When Mo2O3(PO4)2 (Fmm2) is calculated with r2SCAN, the Debye-averaged speed of sound is 2.96 km/s, the maximum speed of sound in any direction is 9.15 km/s, the min. single-crystal sound speed (all directions) is 1.62 km/s, the acoustic impedance Z (polycrystal) is 22.0 MRayl and the Cahill's glass limit of the phonon thermal conductivity at 300 K is 1.00 W/(m K).
We ran r²SCAN+rVV10 on K3Na3Bi2 (P-4m2) and found that its Debye-averaged speed of sound is 1.86 km/s, its maximum speed of sound in any direction is 3.11 km/s, its min. single-crystal sound speed (all directions) is 1.36 km/s, its acoustic impedance Z (polycrystal) is 11.4 MRayl and its Cahill's glass limit of the phonon thermal conductivity at 300 K is 0.34 W/(m K).
We ran r²SCAN+rVV10 on Ba8AgP5 (P222_1) and found that its Debye-averaged speed of sound is 2.20 km/s, its maximum speed of sound in any direction is 3.85 km/s, its min. single-crystal sound speed (all directions) is 1.66 km/s, its acoustic impedance Z (polycrystal) is 17.0 MRayl and its Cahill's glass limit of the phonon thermal conductivity at 300 K is 0.39 W/(m K).
When Mg4P6N12Te (I-43m) is calculated with r2SCAN, the Debye-averaged speed of sound is 5.35 km/s, the maximum speed of sound in any direction is 9.28 km/s, the min. single-crystal sound speed (all directions) is 4.11 km/s, the acoustic impedance Z (polycrystal) is 28.8 MRayl and the Cahill's glass limit of the phonon thermal conductivity at 300 K is 1.37 W/(m K).
We ran r2SCAN on Be2VBO6 (C2) and found that its Debye-averaged speed of sound is 5.45 km/s, its maximum speed of sound in any direction is 10.06 km/s, its min. single-crystal sound speed (all directions) is 4.34 km/s, its acoustic impedance Z (polycrystal) is 28.4 MRayl and its Cahill's glass limit of the phonon thermal conductivity at 300 K is 1.66 W/(m K).
When Bi4Ti3O12 (bismuth titanate) (I-43d) is calculated with r2SCAN, the Debye-averaged speed of sound is 2.46 km/s, the maximum speed of sound in any direction is 3.93 km/s, the min. single-crystal sound speed (all directions) is 2.06 km/s, the acoustic impedance Z (polycrystal) is 22.9 MRayl and the Cahill's glass limit of the phonon thermal conductivity at 300 K is 0.66 W/(m K).
When ScAsS3 (Pnma) is calculated with r²SCAN+rVV10, the Debye-averaged speed of sound is 2.76 km/s, the maximum speed of sound in any direction is 5.78 km/s, the min. single-crystal sound speed (all directions) is 1.95 km/s, the acoustic impedance Z (polycrystal) is 12.5 MRayl and the Cahill's glass limit of the phonon thermal conductivity at 300 K is 0.61 W/(m K).
We ran r2SCAN on calcite-type AlBO3 (R-3c) and found that its Debye-averaged speed of sound is 7.14 km/s, its maximum speed of sound in any direction is 12.24 km/s, its min. single-crystal sound speed (all directions) is 5.60 km/s, its acoustic impedance Z (polycrystal) is 39.4 MRayl and its Cahill's glass limit of the phonon thermal conductivity at 300 K is 1.85 W/(m K).
When Lu3HfPt4Sn4 (I-42m) is calculated with r2SCAN (remark: metallic, and in good metals electrons carry most of the heat), the Debye-averaged speed of sound is 2.18 km/s, the maximum speed of sound in any direction is 3.92 km/s, the min. single-crystal sound speed (all directions) is 1.90 km/s, the acoustic impedance Z (polycrystal) is 46.3 MRayl and the Cahill's glass limit of the phonon thermal conductivity at 300 K is 0.52 W/(m K).
When delafossite copper aluminum oxide (R-3m) is calculated with r²SCAN+U, the Debye-averaged speed of sound is 4.32 km/s, the maximum speed of sound in any direction is 10.71 km/s, the min. single-crystal sound speed (all directions) is 2.63 km/s, the acoustic impedance Z (polycrystal) is 39.0 MRayl and the Cahill's glass limit of the phonon thermal conductivity at 300 K is 1.43 W/(m K).
When B2OS2 (Cmc2_1) is calculated with r2SCAN, the Debye-averaged speed of sound is 5.80 km/s, the maximum speed of sound in any direction is 10.57 km/s, the min. single-crystal sound speed (all directions) is 4.79 km/s, the acoustic impedance Z (polycrystal) is 21.6 MRayl and the Cahill's glass limit of the phonon thermal conductivity at 300 K is 1.43 W/(m K).
We ran r2SCAN on Zn2SiS2 (R3m) and found that its Debye-averaged speed of sound is 3.65 km/s, its maximum speed of sound in any direction is 6.51 km/s, its min. single-crystal sound speed (all directions) is 2.65 km/s, its acoustic impedance Z (polycrystal) is 22.5 MRayl and its Cahill's glass limit of the phonon thermal conductivity at 300 K is 0.85 W/(m K).